DFT results

mono-F-terminated Si(111), one F per top-layer Si, etch step F2(g) → F (on a further Si) + F (on its neighbour Si and a further Si), with the surface's Si-Si parted (the first reaction of F2 near the Si-Si back bond of (*Si)2SiF2; once the site has reacted with 1 F2), 1.15 nm^2 surface supercell / HSE06-D3(BJ)//r²SCAN+rVV10 (remark: r2SCAN+rVV10 missed its lab check on barriers; a lower path may exist; an adsorbed atom starts beneath the surface; another bond may react more easily) / barrier height measured from the adsorbed state: 0.37 eV / apparent activation barrier relative to the separated reactants: 0.33 eV / barrier height for the reverse reaction: 5.66 eV / overall activation energy, taken as the largest climb from any state to a later one: 0.37 eV
InGaZnO<sub>4</sub> in the amorphous state, O atom (bonded to 1 Ga and 2 Zn; 3.07 Å from the defect) at an O vacancy (charge 0; the missing O was bonded to 3 In and 1 Zn; nearest metals In at 1.7 Å, Zn at 1.7 Å, In at 2.3 Å, In at 2.6 Å and Ga at 3.6 Å) / LAK on r²SCAN geometries (remark: such values missed their lab check; a learned potential made the glass) / ¹⁷O quadrupole coupling C_Q (eQV_zz/h): 4.90 MHz
reaction Ni(Cp)* → Ni(cyclo[CCHCHCHCH])* + H* on Al/Ni-terminated NiAl(110) precovered with 3.2 I per nm², cell cross-section 0.94 nm^2 / r²SCAN+rVV10//rev-vdW-DF2 (remark: this method puts whole depositions too far uphill) / energy of reaction with all species adsorbed separately: 0.90 eV
gas-phase reaction MoOF4 + Si(NH2)4 → Mo(OSi(NH2)3)(NH2)F4, second reactant: a molecular model of an amino group; surface modeled: silicon nitride / r²SCAN-D4//ωB97X-D3(BJ) (remark: not checked against measurements) / heat of reaction ΔH at 298 K: -51.6 kJ mol⁻¹
4H-silicon carbide, Ni substitutional on Si, 4H polytype, charge 0, spin 1, on the hexagonal site of Si, about Cs symmetry, nucleus: C with 4 Si at 1.88 to 1.89 Å, 4.74 Å from the atom with the most spin, mean of 2 alike / r²SCAN on HSE06 geometries (remark: in a test radical the isotropic part was over 25% off the all-electron value) / ¹³C isotropic hyperfine parameter a<sub>iso</sub>: 5.86 MHz / dipolar ¹³C hyperfine coupling constant T (A∥ = a<sub>iso</sub> + 2T): 1.30 MHz
diffusion of the Co vacancy along the coincidence interface of Si-terminated CoSi2(111) with bcc Ta(110), commensurate 5:8 supercell, rotated 24.7°, with Ta strained 0.5%/-1.5% / r2SCAN (remark: this method missed its lab check; an idealized interface) / E<sub>m</sub> along [-101]: 2.98 eV / E<sub>m</sub> along [1-21]: 2.98 eV / excess migration barrier over bulk for the easiest direction: 0.35 eV / migration barrier in the easiest direction minus the bulk's, plus the segregation energy: -0.73 eV
IrAl in Pm-3m, H trapped at a vacancy of Ir, H next to 1 Ir and 4 Al / r2SCAN (remark: the real crystal is probably full of vacancies, unlike this ideal one; rough, from a coarse k-mesh) / relaxation volume: -3.3 Å3
hexagonal Pd<sub>2</sub>Si (palladium silicide) in P-62m, no. 189, O at a vacancy trap on the Pd sublattice, lowest-energy Pd site, O coordinated to 2 Si / RPBE on rescaled r²SCAN geometries (remark: not checked against measurements; the whole cell distorts, so it may depend much on the cell's size) / ZPE-uncorrected E<sub>bind</sub>(O_i–vacancy) with attraction taken as positive: 1.08 eV / zero-point-corrected vacancy binding energy E<sub>bind</sub> of interstitial O (ZPE from r2SCAN, positive when binding is favorable): 1.07 eV
substrate-free 1L black phosphorus (phosphorene) with one adsorbed Mo atom / r²SCAN+rVV10 (remark: the same atoms are lower as another defect; such values missed their lab check) / (1+/0) level relative to the valence band maximum: -0.34 eV / (1+/0) level's depth below the conduction band minimum: 1.37 eV / ε(+1/0) − E<sub>vac</sub>: -5.54 eV / (0/1−) level relative to the valence band maximum: 1.17 eV / (0/1−) level's depth below the conduction band minimum: -0.14 eV / ε(0/-1) − E<sub>vac</sub>: -4.02 eV
aqueous-phase hydrolysis of the V-O linkage by H<sub>3</sub>O⁺ in the VO(OH)<sub>2</sub>-OVO(OH)<sub>2</sub> cluster representing V<sub>2</sub>O<sub>5</sub>, 3 additional explicit water molecules, 1 M etchant, hydrolysis / PBE0-D3(BJ)/SMD//B3LYP-D4 (remark: this method missed its lab check; probably too high, as the hydronium must stay beside the bond; includes the metal's uptake of water; the metal may hold too few waters; forms with a further bridge, which can be much lower, were left out) / ΔG(separated reactants → reactant complex) at 25 °C: 37.6 kJ mol⁻¹ / G(TS) − ΣG(isolated reactants) for V–O bond cleavage at 25 °C: 72.2 kJ mol⁻¹ / Gibbs free energy of the product complex relative to the separated reactants at 25 °C: 49.2 kJ mol⁻¹
zinc blende gallium arsenide, Pb substitutional on Ga, charge state +1, free-carrier scattering neglected, defect concentration 1 × 10²⁰ cm⁻³ / r²SCAN + T-matrix and Boltzmann transport (remark: this method missed its lab check on dopants that give free carriers; the defect's scattering is probably a little low) / drop in κ<sub>lat</sub> at T = 300 K: 44 % / 300 K thermal resistivity rise due to defects: 18 m K/kW
the reaction CHNH* → CH* + NH* on Al/Sc-terminated Al3Sc(111) / optB88-vdW//rev-vdW-DF2 (remark: not checked against measurements) / energy of reaction with all species adsorbed separately: -0.89 eV
gas-phase reaction dmbd → CH3C(CH2)C(CH2)CH2 + H, dmbd: 2,3-dimethylbutadiene / a collision-limit estimate on ωB97M-V//PBE0-D3(BJ) with Lindemann falloff (remark: not checked against measurements) / log10 of the upper-bound rate coefficient in s⁻¹ (300 °C, 100 Pa N<sub>2</sub> buffer gas): -16.9
orthorhombic HfZrO<sub>4</sub> (HZO) in Cmmm, no. 65, Ge substitutional on Hf / HSE06 (remark: the carriers may be the host's own; a charge may not be stable; the host's gap may be too narrow) / (2+/0) level relative to the valence band maximum: 0.49 eV / (2+/0) level's depth below the conduction band minimum: 4.83 eV
solid Cu3(C5ClF6N2)3 (C5ClF6N2 has SMILES FC(F)(F)c1n[n-]c(C(F)(F)F)c1Cl), disordered molecular crystal modeled as ordered, space group P-1, 2 formula units in the primitive cell / rev-vdW-DF2 / mass density: 2.399 g cm⁻³
isolated system of one neutral xenon atom and one neutral osmium atom, lowest state found, referenced to the free atoms / scalar-relativistic PBE0 (remark: not checked against measurements; lacks spin-orbit coupling, which matters here) / pair interaction energy at an interatomic distance of 2 Å: 4.820 eV / pair interaction energy at an interatomic distance of 2.2 Å: 2.065 eV / pair interaction energy at an interatomic distance of 2.4 Å: 1.126 eV / pair interaction energy at an interatomic distance of 2.6 Å: 0.533 eV / pair interaction energy at an interatomic distance of 2.8 Å: 0.276 eV / pair interaction energy at an interatomic distance of 3 Å: 0.159 eV
t-phase ZrO<sub>2</sub> (space group P42/nmc), epitaxially strained to the (101) plane of the polar phase at +2% biaxial strain, in its own lowest-energy orientation / r2SCAN (remark: not checked against measurements) / shortest pseudocubic lattice parameter: 5.087 angstrom / intermediate pseudocubic lattice parameter: 5.173 angstrom / largest of the three pseudocubic cell lengths: 5.250 angstrom
aqueous species In(NH<sub>3</sub>)<sub>6</sub>³⁺, octahedral, spin multiplicity 1 / ωB97M-V/SMD//B3LYP-D4 with no outer waters / Wiberg bond order of the In–NH3 bond: 0.35
the reaction CHCHCHCCHCH* → CHCHCCH* + C2H2* on Ru(10-11) / r²SCAN+rVV10//rev-vdW-DF2 (remark: the same calculation in rev-vdW-DF2 missed its lab check) / transition-state energy relative to the adsorbed reactant: 0.71 eV
C in place of one Si atom in the top plane of the Si-terminated MnP-type RhSi(011) surface, lattice constants ordered b < a < c / rev-vdW-DF2 (remark: this method missed its lab check on pure metals) / ΔE<sub>f</sub>(C_Si) vs. CH<sub>4</sub>(g) − 2 H<sub>2</sub>(g) and solid Si: 4.05 eV / energy of the impurity at this site relative to the same kind of site 4.2 Å deep (negative means more stable here): -0.84 eV
parallel bilayer of WSi2N4 in AbBcBbA AbBcBbA stacking, site order: bottom to top, uppercase = anion / r²SCAN+rVV10 (remark: not checked against measurements) / energy relative to AbBcBbA BcCaCcB stacking: 64.37 meV per unit cell / perpendicular distance between facing atomic planes of neighbouring layers: 3.493 angstrom
amorphous phase of In-Ga-Zn-O with 2:1:2 cation stoichiometry, Zn atom (bonded to 4 O; 3.86 Å from the defect) at an O vacancy holding one H (charge -1; as H on metal; the missing O was bonded to 3 In and 1 Ga; nearest metals Ga at 1.6 Å, In at 2.2 Å, In at 2.4 Å, In at 2.5 Å and Ga at 3.4 Å) / HSE06 on r²SCAN geometries (remark: such values missed their lab check; a learned potential made the glass; the structure isn't a minimum in HSE06; it may ionize in a larger cell; metals trap two of the electrons, and in HSE06 such forms are almost never as stable as charge +1) / electric quadrupole interaction constant C_Q(⁶⁷Zn): -33.2 MHz
reaction Ti(CH3CH(CH3)O)4(NH3)* → Ti(CH3CH(CH3)OH)(CH3CH(CH3)O)3(NH2)* on N/Ti-terminated TiN(100) / harmonic transition-state theory on rev-vdW-DF2 (remark: this method missed its lab check on barriers; only an estimate, as no saddle converged) / 200 °C forward rate constant, log10(k/s⁻¹): -0.4 / 300 °C forward rate constant, log10(k/s⁻¹): 2.0 / 400 °C forward rate constant, log10(k/s⁻¹): 3.6 / log10 of the reverse rate constant in s⁻¹ at 300 °C: 6.6
gas-phase dissociative electron attachment e⁻ + ZnMe(OtBu) → ZnMe⁻ + OtBu / r²SCAN-D4//ωB97X-D3(BJ) (remark: not checked against measurements) / thermochemical threshold at 0 K: 2.95 eV
3C-SiC (F-43m) with Te on 3.7% of the C sites (1.8×10²¹ cm⁻³), periodic array of neutral dopants, at the undoped r2SCAN lattice, no spin-orbit coupling / HSE06 on r²SCAN geometries (remark: this method missed its lab check) / calculated ΔE<sub>g</sub> on doping (host-like band edges): -0.661 eV
gas-phase dissociative electron attachment e⁻ + SnMe3(OiPr) → SnMe3 + OiPr⁻ / B2GP-PLYP-D3(BJ)//ωB97X-D3(BJ) (remark: not checked against measurements) / thermochemical threshold at 0 K: 1.86 eV
the gas-phase dissociative ionization e⁻ + CuCl(PMe3) → Cu(PMe3)⁺ + Cl + 2 e⁻ / r²SCAN-D4//ωB97X-D3(BJ) (remark: not checked against measurements) / thermochemical threshold at 0 K: 10.51 eV
perovskite CaTiO3 with 4 La for Ca and 4 Ga for Ti in 8 formula units, one quasi-random cell, stress-free, space group P1, pseudocubic axes a ≤ b ≤ c / LDA (remark: not checked against measurements) / unit-cell dimension a: 3.813 angstrom / length of lattice vector b: 3.817 angstrom / unit cell parameter c: 3.824 angstrom / cell volume per formula unit: 55.66 Å3
gaseous Ir(CO)3(NO)⁺, doublet, cation of: tricarbonyl(nitrosyl)iridium / ωB97X-D3(BJ) / min. Ir-C distance (centre to ligand): 1.925 angstrom / longest Ir–C distance from the central atom to a ligand: 1.982 angstrom / R_Ir–N: 2.045 angstrom / smallest carbon–iridium–carbon angle: 90 deg / widest C–Ir–C angle: 180 deg / smallest angle between Ir–C and Ir–N bonds at the same Ir atom: 89 deg
Σ5 (110)/(7-10)[001] asymmetric tilt grain boundary in bcc Nb / RPBE (remark: not checked against measurements; the work of separation may be too high; may not be converged; may depend on the cell's size) / work of separation: 2.90 J/m2
adsorbate-free W(100), one impact of a neutral 8 eV He atom, perpendicular impact on a slab at 0 K, lateral offsets of 1.19 Å from an uppermost W and 1.11 Å from W lying 1.5 Å below the top, depth positive below the highest host atom / r²SCAN molecular dynamics (remark: one trajectory, not a mean) / kinetic energy carried by the projectile 0.7 fs into the trajectory: 7.96 eV / kinetic energy carried by the projectile 4 fs into the trajectory: 7.86 eV / kinetic energy carried by the projectile 7.3 fs into the trajectory: 7.62 eV / kinetic energy carried by the projectile 10.8 fs into the trajectory: 6.90 eV / kinetic energy carried by the projectile 14.7 fs into the trajectory: 4.01 eV / kinetic energy carried by the projectile 19.4 fs into the trajectory: 4.24 eV
an α-In2Se3-type monolayer of Ga2Se3, at -2% biaxial strain, relaxed from a polar start, fourfold metal below and sixfold above / PBEsol with spin-orbit coupling (remark: not checked against measurements) / E<sub>v</sub> relative to the top-surface vacuum level (maximum at k = 0.28 × ΓM from Γ): -5.823 eV / E<sub>C</sub> − E<sub>vac</sub> (vacuum above, CBM at k = Γ + 0.96(M − Γ)): -4.834 eV